First-principles data

crystal & system & theory & remark & ⁶⁷Zn NQCC (C_Q) [MHz] \\
\hline
amorphous InGaZnO4 (cooled at 270 K/ps) & Zn atom (bonded to 5 O; to 4 O without the defect; 2.40 Å from the defect) at interstitial H (charge -1; as a hydroxyl; nearest metals Zn at 2.4 Å, Zn at 2.5 Å, In at 2.7 Å, In at 2.8 Å and Ga at 3.2 Å) & LAK on r2SCAN geometries & such values missed their lab check; a learned potential made the glass; metals trap two of the electrons, and in HSE06 such forms are almost never as stable as charge +1 & 19.4 \\
amorphous InGaZnO_x (In/Ga/Zn molar ratio 1/1/2) & Zn atom (bonded to 5 O; 3.31 Å from the defect) at an O vacancy (charge 0; the missing O was bonded to 2 Ga and 1 Zn; nearest metals Ga at 1.5 Å, Ga at 1.8 Å, Ga at 3.2 Å, Zn at 3.3 Å and Zn at 3.4 Å) & HSE06 on r2SCAN geometries & such values missed their lab check; a learned potential made the glass; includes a lasting rearrangement of the glass & -24.4 \\